Calculated properties

| crystal | symmetry | system | method | remark | result |
|---|---|---|---|---|---|
| intermetallic SrAu5Zn | No. 119 | - | DFT (PBEsol) | - | frequency of the lowest Γ-point optical mode (negative values denote imaginary frequencies) 29.40 1/cm; phonon-limited in-plane resistivity ρ_ab at 300 K 21.88 uOhm cm; phonon-limited resistivity along the c axis at 300 K 32.40 uOhm cm; electron-phonon coupling strength λ 0.476; average distance an electron travels between collisions at 300 K 7.298 nm |
| Ta3As5 (tantalum arsenide) | No. 63 | - | DFT (PBEsol) | - | frequency of the lowest Γ-point optical mode (negative values denote imaginary frequencies) 36.49 1/cm |
| MoTaSnSe6 (molybdenum tantalum tin selenide) | No. 156 | - | r2SCAN+rVV10 | - | DOS within ~0.2 eV of E_F 0.368 states/eV per atom |
| WInO4 (tungsten indium oxide) | No. 65 | +1% biaxial strain in the (001) plane | TPSS | - | DOS within ~0.2 eV of E_F 0.200 states/eV per atom; E_strain 1.968 meV atom⁻¹; average in-plane stress (tensile positive) 2.798 GPa |
| ZrHf2S2Se4 | C2 | - | r2SCAN+rVV10 | - | enthalpy of formation -1.7 eV per atom |
| intermetallic Ca2AuGa3 | No. 8 | -1.6% uniaxial strain along [001] | r2SCAN meta-GGA | - | frequency of the lowest Γ-point optical mode (negative values denote imaginary frequencies) 69.25 1/cm |
| ZnPbP2 | I-42d | +2% biaxial strain in the (001) plane | HSE06 hybrid DFT | - | cell volume per atom 24 Å³ per atom |
| Sn2TaNbO7 (tin tantalum niobium oxide) | No. 8 | +3% uniaxial strain along [001] | r2SCAN meta-GGA | doubtful: two programs disagree under PBEsol | distance from tin to the furthest atom in its first coordination sphere 2.731 Å |
| intermetallic MoRe8 | No. 139 | - | PET-OMat-S (machine-learned potential) | - | enthalpy of formation 0.3 eV per atom |
| intermetallic Mg3Sc4Rh | No. 123 | - | BEEF-vdW | - | enthalpy of formation -0.3 eV per atom |
| In2 Si1 Te4 Zn1 | No. 121 | - | BEEF-vdW | - | enthalpy of formation -0.2 eV per atom |
| NaLiTe (sodium lithium telluride) | No. 129 | - | DFT (PBEsol) | - | stiffness matrix element C33 41.74 GPa; stiffness matrix element C44 14.40 GPa; VRH Poisson's ratio 0.251; polycrystalline longitudinal elastic wave velocity v_l 3.549 km s⁻¹; isotropic aggregate V_S 2.047 km s⁻¹; elastic-constant Debye temperature T_D 233.2 K |